Simulation summary

adsorbate-free Ru(0001), surface Ru atom (bonded to 9 Ru, and to Mo of the adsorbate; 0.1 Å below the adsorbate-free surface's top heavy atom) beside intact adsorbed Mo(NtBu)2(NMe2)2, θ = 0.63 nm⁻²
functional: r²SCAN ΔSCF on r²SCAN+rVV10 geometries
remark: its lab check passed, but had no case like this; partly dissociated, with a bond stretched by over 18%
Ru 3d5/2 BE (vs. E_F, one-point calibration to experiment): 279.80 eV
binding energy offset of the ruthenium 3d5/2 photoemission peak from the substrate's own peak: -0.20 eV
Ru 3d5/2 initial-state shift vs. the substrate line: -0.28 eV
final-state contribution to the Ru 3d5/2 core-level shift relative to the substrate peak: 0.08 eV